DFT results

- B2 CoAl (Pm-3m, cubic): DFT (PBEsol) bulk modulus B0 195 GPa [experiment: bulk modulus = 162 GPa (CsCl type)]
- CaIrSi3 (I4mm, tetragonal): DFT (PBEsol) E_form -0.68 eV atom⁻¹